Computed values

- bare Cu(111) versus methylated amorphous SiO2 (a model of SiOCH), with 2.8 Si-CH3 and 1.4 OH per nm², initial uptake of TiBr4 after the inhibitor (dimethylamino)trimethylsilane (100 Pa; a full layer wherever it stays), precursor at 10 Pa: transition-state theory on optB88-vdW//r²SCAN+rVV10 (no better than guessing on published processes) (remark: r2SCAN+rVV10 missed its lab check on sticking probabilities; first steps on ideal surfaces, not a film's selectivity; one patch of a glass that a learned potential made; the limits are for a further step that takes 1 s or no time; the slab may have a lower form; this approach missed its lab check on selectivity; uptake on Cu(111) is rough) minimum log10 ratio of the uptake rate on Cu(111) to that on SiOCH at 250 °C 2.9, minimum log10 ratio of the uptake rate on Cu(111) to that on SiOCH at 400 °C -0.5, minimum log10 ratio of the uptake rate on Cu(111) to that on SiOCH at 550 °C -2.6, upper limit of log10 of the uptake rate on Cu(111) over that on SiOCH at 250 °C 7.0, upper limit of log10 of the uptake rate on Cu(111) over that on SiOCH at 400 °C 6.3, upper limit of log10 of the uptake rate on Cu(111) over that on SiOCH at 550 °C 5.8